Ag2 Ga1 S1 Sc1 Se3 [P1] | LDA (remark: doubtful: it includes the strain energy of another functional's geometry) | energy of mixing from Ag2Ga2SSe3 and Ag2Sc2SSe3 in the C2 structure 7.566 meV/atom